DFT results

YAgTe2 in P212121 | PET-OMat-S (machine-learned potential) | Voigt–Reuss–Hill shear modulus: 16.16 GPa | Young's modulus E in the Hill approximation: 42.46 GPa | polycrystalline Poisson's ratio ν (Hill average): 0.314 | isotropic aggregate V_P: 3.089 km s⁻¹ | transverse sound velocity v_t of the polycrystalline aggregate: 1.609 km s⁻¹ | Debye temperature (elastic): 172.4 K
In₃AlSbAs₃ in R3m, No. 160 | PET-OMat-S (machine-learned potential) | Voigt–Reuss–Hill shear modulus: 26.05 GPa | Young's modulus E in the Hill approximation: 66.28 GPa | elastic stiffness c11: 88.90 GPa | elastic stiffness c12: 31.63 GPa | elastic stiffness c13: 25.30 GPa | elastic stiffness c33: 94.50 GPa